Calculated properties

As4 K8 Li3 Na1 (space group Imm2, no. 44) | WC | computed band gap 0.38 eV
Sb1 Ta5 (space group P2/m, no. 10) | DFT-PBEsol (remark: without LO-TO splitting) | ω_max(Γ) 209 cm^-1